First-principles data

[PBE] Cs2HfTe3 [Ima2, #46]: calculated VBM–CBM gap = 0.4 eV
[r2SCAN+rVV10] AsBaLi [P-6m2, #187]: formation enthalpy = -1.1 eV/atom
[r²SCAN] MnPW [Pnma, #62]: maximum atomic magnetic moment μ_max = 2.10 μB, magnetization = 0.00 T, abs((N_↑ − N_↓)/(N_↑ + N_↓)) at E_F = 0.0 %, lowest energy among non-FM spin configurations, referenced to FM = -99 meV per magnetic atom
[PBE] NiSc6Si2 [P-62m, #189]: theoretical density = 3.57 g cm⁻³, E_compound − E_competing phases = 74 meV atom⁻¹, cohesive energy = 4.80 eV/atom, density of states at the Fermi level = 1.19 per eV per atom
[HSE06] Ba4Fe3HfO12 [Cm]: calculated VBM–CBM gap = 2.2 eV
[PBEsol+DMFT at 600 K with a fixed double counting, paramagnetic] CoK2O3 [Cmcm, #63], double counting: fixed, kelvin: 600: DMFT mass renormalization = 2.9, γ_DMFT per f.u. = 104.4 mJ/(mol K²), maximum persistent local magnetic moment along one axis in the paramagnetic state (DMFT) = 1.3 μB, largest DMFT instantaneous local moment m_inst along the spin quantisation axis = 1.99 μB
[r2SCANh] Ge2O6Pb [P-31m, #162]: atomic volume = 11 Å^3/atom
[r²SCAN] trilithium hexafluoroferrate [C2/m, #12]: theoretical density = 3.15 g cm⁻³, cohesive energy = 4.39 eV/atom